DFT results

## pseudomorphic Ti on Pd(111), 1 monolayer
r2SCAN+rVV10 results
remark: the program warned about an electronic state; the slab's magnetism may be an artefact
work function: 4.32 eV
shortest distance from the first layer to substrate Pd: 2.66 Å
Bader charge per atom of the first layer: 0.49 e
magnitude of the top layer's Hirshfeld spin moment per atom: 1.20 μB
top layer's d-band centre relative to the Fermi level: 1.11 eV

## single Ar atom on free-standing nanoporous graphene (one hexagon of six C atoms removed, 6 pore-edge atoms substituted by N)
transition-state theory on r2SCAN+rVV10 results
remark: not checked against measurements; rough, by a factor of ten or more; no tunnelling
log10 of the rate of crossing the barrier through the sheet in s⁻¹ (per opening, from the gas at 1 bar, 25 °C): -5.3
log10 of the prefactor for crossing the barrier through the sheet in s⁻¹ (per opening, from the gas at 1 bar, 25 °C): 5.8
log10 of the rate of crossing the barrier through the sheet in s⁻¹ (per opening, from the gas at 1 bar, 400 °C): 1.1
log10 of the prefactor for crossing the barrier through the sheet in s⁻¹ (per opening, from the gas at 1 bar, 400 °C): 6.0

## AlN [P63mc], cleavage through a sheet of B on Al sites in the (10-10) plane, wurtzite structure, 1.62 B per nm² or 1 per 4 primitive cells of the plane, neutral cell, cut between atomic planes 1.79 Å apart, with Al and N outermost on both sides
r2SCAN+rVV10 on r2SCAN geometries results
remark: not checked against measurements; may depend on the slab's thickness
change in the relaxed work of separation per B atom (its segregation energy from the crystal to the new surface, negative if it embrittles): -2.37 eV
relative change in the relaxed work of separation (from the pure crystal's): -11.7 %
relaxed work of separation (both faces together): 4.62 J/m²

## dimerized Si(100) (2×1) with a single H chemisorbed on every dimer atom, one impact of a neutral 25 eV Ar atom, incident along the normal, aimed at a point 0.1 Å from the middle of the widest gap between the top atoms, on a line that passes 1.91 Å from Si 1.2 Å below the top and 0.15 Å from Si 2.5 Å below the top, slab at 0 K
r2SCAN molecular dynamics results
remark: the slab is thin for this impact; one trajectory, not a mean
greatest depth of the Ar (below the host's highest atom, negative above it): 3.77 Å

## aqueous cleavage of the Si-O bond of Si(CH3)2(CH2OC(O)(C(CH3)(=CH2)))-OCH3 by acid hydrolysis with H3O⁺, 3 further explicit waters, etchant at 1 mol/L, associative path
B3LYP-D4/C-PCM results
remark: this method missed its lab check
Gibbs energy rise at 25 °C (between the two points that set ωB97M-V's barrier): 67.4 kJ/mol

## Al(CH3)3Cl on the (0001) surface of cobalt
rev-vdW-DF2 results
remark: a bond is so stretched that an adsorbate may be little more than its pieces; some starts fell apart, so it may be short-lived
Al-Cl bond length within the adsorbate: 2.28 Å

## Gd-doped tetragonal (P42/nmc) HfO2 with Gd on 12.5% of cation sites and compensating vacancies on 3.12% of O sites, clamped to the polar phase's (001) plane at -2% biaxial strain, in its own lowest orientation, one quasi-random Hf28Gd4O62 cell
GGA-PBEsol results
remark: the same calculation in r2SCAN+rVV10 missed its lab check; the tetragonal cell is distorted, and is tetragonal only on average
mean static permittivity (at fixed strain): 29.8
static permittivity normal to the film (at fixed strain, with its fourfold axis along the film's normal): 28.5
lowest principal static permittivity (at fixed strain): 28.0
middle principal static permittivity (at fixed strain): 30.1
highest principal static permittivity (at fixed strain): 31.2

## Nb(CH3)2Cl adsorbed on Si-terminated NbSi2(10-12)
rev-vdW-DF2 results
remark: the surface itself rearranges
net Bader charge on the adsorbate: -0.11 e
work function change on adsorption (one adsorbate per 1.53 nm²): -0.14 eV
highest harmonic wavenumber of the adsorbate: 3018 cm-1